Simulation summary

## the gas-phase dissociation Rh(OH)3 → Rh(OH)2 + OH
CCSD(T)//ωB97X-D3(BJ) results
remark: not checked against measurements; some of this molecule's thresholds have a large triples correction
bond dissociation energy at 0 K: 2.90 eV

## OH adsorbed on F-precovered Mo(110) with 10.7 F atoms per nm², periodic surface cell of 1.12 square nanometres
RPBE//rev-vdW-DF2 results
remark: the same calculation in rev-vdW-DF2 missed its lab check on clean surfaces; the layer has a lower arrangement that the search missed
formation energy relative to H<sub>2</sub>O(g) and H<sub>2</sub>(g): -0.78 eV
change in E<sub>ads</sub> with respect to the pristine surface (positive = less strongly bound): 0.10 eV

## beta-trisilicon tetranitride (P6<sub>3</sub>/m, no. 176), Pt<sub>Si</sub> defect, charge +1, spin 1/2, about Cs symmetry, nucleus: N with 2 Si at 1.74 Å and 1 Pt at 1.84 Å, 1.84 Å from the atom with the most spin
DD-PBE0 on HSE06 geometries results
¹⁴N isotropic hyperfine coupling constant: 11.9 MHz
¹⁴N dipolar HFCC A<sub>dip</sub> (A∥ = A<sub>iso</sub> + 2A_dip): 8.19 MHz
e²Qq/h (¹⁴N): -1.53 MHz
net spin within the atom's Voronoi cell: 0.097 electrons

## α-quartz SiO2(0001) with 9.7 geminal silanols per nm², etch step (*O)SiCl3 + HF(g) → *OH + SiCl3F(g) (HF breaking the last Si-O back bond; once the site has reacted with 1 HCl), 1.44 nm² cell
r2SCAN+rVV10 results
interatomic distance between the newly bonded O and H atoms in the product: 0.98 Å

## excess chlorine atom in a-Ti<sub>37</sub>Al<sub>27</sub>C<sub>36</sub>, in one cell, at the highest saddle of the easiest endless path, with nearby atoms Al 2.22, Al 2.26, Ti 2.35, Al 2.54 Å away, without zero-point energy
r²SCAN results
remark: not checked against measurements; for H in metallic glasses such barriers are mostly above the measured ones; a learned potential made the glass
permeation activation energy E<sub>P</sub> per atom with respect to Cl<sub>2</sub> gas: 1.94 eV

## hexagonal boron nitride, (H<sub>i</sub> + Vac<sub>N</sub>) complex, at the measured lattice, charge -1, spin 1/2, about Cs symmetry, nucleus: B with 3 N at 1.42 to 1.43 Å, 2.39 Å from the atom with the most spin
HSE06 results
e²qQ/h for ¹¹B: 3.59 MHz
EFG asymmetry parameter η: 0.08
net spin within the atom's Voronoi cell: 0.051 electrons
atomic s spin population ρ<sub>s</sub> (PAW sphere): 0.002 electrons
spin-up minus spin-down p occupation in the atom's PAW sphere: 0.031 electrons

## an O vacancy with added 2 H near the interface of amorphous HfO2 on amorphous SiO2, 0.3 Å into the amorphous HfO2 from interface 1
HISS results
remark: one site in one model; the passivant doesn't stay bonded at the defect; a nearby site is lower; a lower state of another sort isn't counted; an unsure charge correction; the same calculation in HSE06 missed its lab check
defect level (+4/+2) above E<sub>V</sub> of a-HfO<sub>2</sub>: 2.83 eV

## YF(H<sub>2</sub>O)<sub>7</sub>²⁺ (aq), DD-8 geometry, singlet
ωB97M-V/SMD//B3LYP-D4 with no outer waters results
Y–F Wiberg bond index: 0.60
smallest Y–O(water) Wiberg bond index (WBI): 0.27
maximum Y–OH₂ Wiberg bond index: 0.31

## non-crystalline InGaZnO<sub>4</sub>, O atom (bonded to 2 Ga and 2 Zn; 4.00 Å from the defect) at interstitial H (charge -1; as H on metal; nearest metals In at 1.8 Å, In at 1.8 Å, Ga at 2.7 Å, Ga at 3.1 Å and In at 3.2 Å)
HSE06 on r2SCAN geometries results
remark: such values missed their lab check; a learned potential made the glass; usually not the lowest form at this charge
¹⁷O quadrupolar coupling constant C_Q: 3.01 MHz

## gas-phase reaction FeCl2 → FeCl + Cl
ωB97M(2)//PBE0-D3(BJ) results
remark: a ground state's spin is unsure
BDE_298: 456.6 kJ/mol

## the gas-phase dissociation CrO2Br → CrOBr + O
ωB97M-V//ωB97X-D3(BJ) results
remark: not checked against measurements; unsure, as CCSD(T) disagrees; the double hybrid and the other functionals disagree
bond dissociation energy at 0 K: 4.17 eV

## a shorted capacitor of polar (Pca21) ZrO2 (001) between RuAl(110) electrodes, 8 cation planes thick, CsCl-type RuAl strained to fit the film, abrupt single-domain model, polarization counted from cubic fluorite, at the interface that the polarization points toward
r2SCAN+rVV10 results
remark: not checked against measurements
areal density of Zr(film)–Ru(electrode) contacts: 16.3 per nm²
shortest contact distance between film Zr and electrode Ru atoms: 2.60 Å
average contact length d<sub>avg</sub> from zirconium in the film to ruthenium in the electrode: 3.10 Å
areal density of Zr(film)–Al(electrode) contacts: 13.8 per nm²
shortest contact distance between film Zr and electrode Al atoms: 2.85 Å
average contact length d<sub>avg</sub> from zirconium in the film to aluminum in the electrode: 3.12 Å

## gaseous SiH2BrI, name: bromoiodosilane
CCSD(T)//ωB97X-D3(BJ) results
vertical ionization potential: 9.92 eV
AIE: 9.72 eV

## isolated neutral Fe–Sr atom pair, unrestricted formalism, lowest electronic state obtained
scalar-relativistic r2SCAN results
⟨S^2⟩ at 1.2 Å separation: 0.00
⟨S^2⟩ at 1.3 Å separation: 0.00
⟨S^2⟩ at 1.4 Å separation: 0.00
⟨S^2⟩ at 1.5 Å separation: 2.02
⟨S^2⟩ at 1.6 Å separation: 2.03
⟨S^2⟩ at 1.8 Å separation: 2.10

## a vacancy of W in free-standing monolayer WSSe (Janus 2H)
HSE06 results
remark: a charge is only barely stable
highest thermodynamically stable charge state: 1 e
lowest stable charge state: -2 e

## cyclo-CH<sub>2</sub>CH<sub>2</sub>CH<sub>2</sub>CH<sub>2</sub>CH<sub>2</sub> adsorbed on the N/Ti-terminated TiN(100) surface
r2SCAN+rVV10//rev-vdW-DF2 results
remark: the same calculation in rev-vdW-DF2 missed its lab check on binding energies
harmonic Gibbs free energy of adsorption at 10 Pa and 200 °C: 0.61 eV
harmonic Gibbs free energy of adsorption at 10 Pa and 300 °C: 0.84 eV
harmonic Gibbs free energy of adsorption at 10 Pa and 400 °C: 1.07 eV